Simulation summary

According to r2SCAN+rVV10, a fcc Pd(111)/cubic ZrMo₂(111) junction has a work of separation per unit area of 5.21 J/m^2, a minimum interfacial distance of 2.66 angstrom and a junction contact potential of 0.66 eV.
According to r2SCAN+rVV10 with HSE06 band edges, trigonal HfS₂(0001) contacted by hexagonal Hf(0001) (remark: this method failed a lab check: a barrier's change between two metals on one substrate) has an n-SBH of 0.22 eV and a p-SBH of 1.63 eV.
According to r2SCAN+rVV10, a cubic InAs(110)/orthorhombic Ta₃N₅(001) junction has a work of separation per unit area of 0.83 J/m^2, a minimum interfacial distance of 2.27 angstrom and a dipole-induced potential shift at the interface of 0.61 eV.
According to r2SCAN meta-GGA, a largely disordered CdTl electrode on amorphous HfO₂, with 7 interfacial O atoms per nm² (remark: a learned potential made the glass) has a vacuum work function of the electrode cleaved from the insulator of 4.663 eV.
At the r2SCAN+rVV10 level, a cubic HoTl(100)/B1 KI(100) junction shows a minimum interfacial distance of 3.29 angstrom and a dipole-induced potential shift at the interface of 2.03 eV.
According to r2SCAN with HSE06 band edges, a W₅Si₃/InGaAs₂(110) stack (remark: this method failed its lab check) has an n-SBH of -0.08 eV and a p-SBH of 0.60 eV.
At the HSE06+SOC level, the InP/In₀.₂₅Ga₀.₇₅P₀.₅Sb₀.₅ interface, coherently strained to (001)-oriented InP shows a conduction band step from InP to In₀.₂₅Ga₀.₇₅P₀.₅Sb₀.₅ of 0.287 eV, a valence band step from In₀.₂₅Ga₀.₇₅P₀.₅Sb₀.₅ to InP of -0.660 eV, a theoretical bandgap of InP of 1.384 eV and a theoretical bandgap of In₀.₂₅Ga₀.₇₅P₀.₅Sb₀.₅ of 1.011 eV.
According to HSE06+SOC, In0.8125Al0.1875As/In0.6875Al0.3125P on InP(001) has a conduction band step from In₀.₈₁₂₅Al₀.₁₈₇₅As to In₀.₆₈₇₅Al₀.₃₁₂₅P of 0.616 eV, a valence band step from In₀.₆₈₇₅Al₀.₃₁₂₅P to In₀.₈₁₂₅Al₀.₁₈₇₅As of 0.467 eV, a theoretical bandgap of In₀.₈₁₂₅Al₀.₁₈₇₅As of 0.751 eV and a theoretical bandgap of In₀.₆₈₇₅Al₀.₃₁₂₅P of 1.835 eV.
At the r2SCAN+rVV10 level, P21/m Ir4Si5(001) on Fm-3m Ag(100) shows a work of separation per unit area of 2.23 J/m^2, a minimum interfacial distance of 2.38 angstrom and a junction contact potential of 0.09 eV.
At the r2SCAN with HSE06 band edges level, CoSi on Si(110), with segregated Hf (remark: this method failed its lab check) shows an n-SBH of 0.41 eV and a p-SBH of 0.71 eV.
According to r2SCAN+rVV10 with HSE06 band edges, P-4m2 AlGaAs2(100) [zincblende (110)] on P-4m2 Ga2AsP(100) [zincblende (110)] (remark: not checked against measurements) has a valence band step from Ga₂AsP to AlGaAs₂ of -0.04 eV and a conduction band step from Ga₂AsP to AlGaAs₂ of -0.05 eV.
According to r2SCAN meta-GGA, Au on GaP(110) has an interfacial energy of 0.67 J/m^2.
At the HSE06+SOC level, the Hg₀.₁₂₅Zn₀.₈₁₂₅Cd₀.₀₆₂₅S₀.₄₃₇₅Te₀.₅₆₂₅/Zn₀.₃₇₅Cd₀.₆₂₅S₀.₄₃₇₅Se₀.₃₇₅Te₀.₁₈₇₅ interface, coherently strained to (001)-oriented InP shows a conduction band step from Hg₀.₁₂₅Zn₀.₈₁₂₅Cd₀.₀₆₂₅S₀.₄₃₇₅Te₀.₅₆₂₅ to Zn₀.₃₇₅Cd₀.₆₂₅S₀.₄₃₇₅Se₀.₃₇₅Te₀.₁₈₇₅ of -0.404 eV, a valence band step from Zn₀.₃₇₅Cd₀.₆₂₅S₀.₄₃₇₅Se₀.₃₇₅Te₀.₁₈₇₅ to Hg₀.₁₂₅Zn₀.₈₁₂₅Cd₀.₀₆₂₅S₀.₄₃₇₅Te₀.₅₆₂₅ of 0.377 eV, a theoretical bandgap of Hg₀.₁₂₅Zn₀.₈₁₂₅Cd₀.₀₆₂₅S₀.₄₃₇₅Te₀.₅₆₂₅ of 1.606 eV and a theoretical bandgap of Zn₀.₃₇₅Cd₀.₆₂₅S₀.₄₃₇₅Se₀.₃₇₅Te₀.₁₈₇₅ of 1.579 eV.
At the HSE06+SOC level, the Al₀.₀₆₂₅Ga₀.₉₃₇₅As₀.₁₈₇₅P₀.₆₂₅Sb₀.₁₈₇₅/GeSn (Sn fraction 0.125) interface, coherently strained to (110)-oriented GaAs shows a valence band step from Ge₀.₈₇₅Sn₀.₁₂₅ to Al₀.₀₆₂₅Ga₀.₉₃₇₅As₀.₁₈₇₅P₀.₆₂₅Sb₀.₁₈₇₅ of -0.862 eV, a theoretical bandgap of Al₀.₀₆₂₅Ga₀.₉₃₇₅As₀.₁₈₇₅P₀.₆₂₅Sb₀.₁₈₇₅ of 1.589 eV and a theoretical bandgap of Ge₀.₈₇₅Sn₀.₁₂₅ of 0.268 eV.
According to r2SCAN+rVV10, a monoclinic SrNb₂O₆(010)/rhombohedral PrAlO₃(101̄4) junction has a work of separation per unit area of 1.87 J/m^2, a minimum interfacial distance of 1.83 angstrom and a dipole-induced potential shift at the interface of -0.78 eV.
At the r2SCAN with HSE06 band edges level, a RhGe/β-Ga₂O₃(001) stack (remark: this method failed its lab check) shows an n-SBH of 0.89 eV and a p-SBH of 3.30 eV.
At the r2SCAN+rVV10 with HSE06 band edges level, P4/nmm LaOF(100) on Pnma Bi2S3(100) shows a valence band step from Bi₂S₃ to LaOF of -1.10 eV.
At the r2SCAN+rVV10 with HSE06 band edges level, rosiaite-type PbSb₂O₆(112̄0) contacted by trigonal TiSe₂(0001) (remark: this method failed a lab check: a barrier's change between two metals on one substrate) shows an n-SBH of 1.46 eV and a p-SBH of 1.75 eV.
According to r2SCAN with HSE06 band edges, a Pt₃Sc electrode on amorphous ZrO₂ (remark: a learned potential made the glass; doubtful) has a p-SBH of 3.478 eV.
According to r2SCAN+rVV10 with HSE06 band edges, Au(111)/ML SnS (remark: this method failed a lab check: a barrier's change between two contacts, against spectra) has an n-SBH of 1.172 eV and a p-SBH of 0.966 eV.
According to r2SCAN+rVV10, an orthorhombic V₂B₃(111)/orthorhombic Ca₂Ge(001) junction has a minimum interfacial distance of 2.21 angstrom and a dipole-induced potential shift at the interface of 2.00 eV.
According to r2SCAN meta-GGA, a Ru₂Si/4H-SiC(0001) stack has an interfacial energy of 1.53 J/m^2.
At the r2SCAN meta-GGA level, YPd3 on β-Ga2O3(-201) shows an interfacial energy of -0.13 J/m^2.
At the r2SCAN+rVV10 level, an α-Pt₂Si(101)/TaN(101̄0) [P6̄m2] junction shows a work of separation per unit area of 1.40 J/m^2, a minimum interfacial distance of 2.21 angstrom and a junction contact potential of -0.38 eV.
At the r2SCAN with HSE06 band edges level, a CaGe₂/AlN(0001) stack (remark: this method failed its lab check) shows an n-SBH of 2.02 eV and a p-SBH of 3.58 eV.
According to r2SCAN+rVV10, a tetragonal NbP(103)/cubic BeSe(110) junction has a minimum interfacial distance of 2.14 angstrom and a dipole-induced potential shift at the interface of 0.26 eV.
According to HSE06 hybrid DFT, interfacial antimony impurity on silicon lattice sites, MoSi₂(110) on Si(111) (1.95×10¹⁴ cm⁻²) (remark: an idealized interface; the same calculation in r2SCAN failed its lab check) has an electron Schottky barrier height shift, doped minus undoped of -0.25 eV.
At the r2SCAN+rVV10 with HSE06 band edges level, orthorhombic BaSi₂O₅(100) contacted by fluorite-type NiSi₂(111) (remark: this method failed a lab check: a barrier's change between two metals on one substrate) shows an n-SBH of 4.84 eV and a p-SBH of 1.84 eV.
At the r2SCAN with HSE06 band edges level, a VSi₂/O-terminated diamond(110) stack (remark: this method failed its lab check) shows an n-SBH of 2.90 eV and a p-SBH of 2.40 eV.
At the a dielectric-dependent hybrid+SOC level, the YInO₃/Ca₀.₅Pb₀.₅ZrO₃ interface, coherently strained to (001)-oriented PbHfO₃ (remark: this method failed a lab check: barrier for electrons) shows a conduction band step from YInO₃ to Ca₀.₅Pb₀.₅ZrO₃ of 0.572 eV.
At the r2SCAN with HSE06 band edges level, a ZrN/c-BN(001) stack (remark: this method failed its lab check) shows an n-SBH of 3.04 eV and a p-SBH of 2.74 eV.
At the r2SCAN+rVV10 level, a tetragonal LaOF(001)/tetragonal TiAl(110) junction (remark: this method missed its lab check) shows a bulk static εr of the film material along the surface normal of 10.7 and an optical permittivity ε_opt of the film material (bulk crystal, along the film normal) of 3.15.